First-principles data

1. tetragonal ScVRu2 [P4/mmm, tetragonal]: DFT-r2SCAN quadrupole coupling size (V) 0.160 MHz, highest NQR line (V) 0.034 MHz, field gradient Vzz (Ru) 2.68 ×10²¹ V/m², field gradient's asymmetry (Ru) 0.53, quadrupole coupling size (Ru) 29.8 MHz, highest NQR line (Ru) 8.50 MHz